Simulation summary

crystal, symmetry, case, functional, result
rhombohedral HfO6PbZn2, No. 146, -, PBEsol, density 8.591 g/cm³; mean distance to the nearest neighbour 2.021 Å; lattice constant a 5.347 Å; lattice constant c 14.34 Å; mean distance from the Pb site to its 6 nearest neighbours 2.177 Å
orthorhombic IrMo3, No. 25, -, PBE, formation energy 0.05 eV/atom
cubic Au3Cd, No. 221, at p = 6 GPa, PBE, lowest optical phonon at the zone centre (negative if imaginary) 76.66 cm⁻¹
cubic LaLi2Sn, No. 225, -, MACE-MPA-0 (machine-learned potential), volume 21.5 Å³/atom
Cu2ScGaO4, P-3m1, -, r²SCAN, elastic constant C33 450.4 GPa; elastic constant C44 25.76 GPa; Poisson's ratio (Hill average) 0.347; longitudinal speed of sound in a polycrystal 6.553 km/s; transverse speed of sound in a polycrystal 3.175 km/s; elastic Debye temperature 466.5 K
tetragonal InN4Sc2Y, No. 119, -3% [001] uniaxial strain, PBEsol, "energy relative to the unstrained cell 11.47 meV/atom; uniaxial stress, positive in tension -10.24 GPa"
hexagonal NbS8W3, No. 187, -, PBE, calculated band gap 0.00 eV
Sc2InGaN4, Pmm2, -, PBE, lattice constant a 3.207 Å; lattice constant b 4.555 Å; lattice constant c 6.320 Å; density 5.944 g/cm³; mean distance to the nearest neighbour 2.213 Å
rhombohedral Nb3S8Sn, No. 160, -, PBE+D3(BJ), density of states within about 0.4 eV of the Fermi level 0.522 states/eV per atom
orthorhombic AsCa3N, -, ε_biax = +0.5% in the (010) plane, PBEsol, "energy relative to the unstrained cell 0.428 meV/atom; mean in-plane stress, positive in tension 0.700 GPa"
tetragonal Ag2Si2Sr, No. 139, at p = 4 GPa, LDA, density of states within about 0.2 eV of the Fermi level 0.272 states/eV per atom
orthorhombic Mo3TaW4, No. 65, -, EAM (force field), bulk modulus 279 GPa
Pb3SSeTe, P3m1, -, r²SCAN, volume 30.2 Å³/atom
CdZnTe2, Pmn21, -1% biaxial strain in the (001) plane, PBE+D3, "energy relative to the unstrained cell 1.682 meV/atom; mean in-plane stress, positive in tension -0.874 GPa"
tetragonal EuGe2Ni4, No. 136, -, PBE+U, volume 14.8 Å³/atom
trigonal magnesium germanium nitride (MgGeN2), No. 156, "[1-100], [0001] shear strain component = +6.75%", PBEsol, mean distance to the nearest neighbour 1.871 Å; shortest distance from Mg to its first shell of neighbours 1.979 Å; longest distance from Mg to its first shell of neighbours 2.152 Å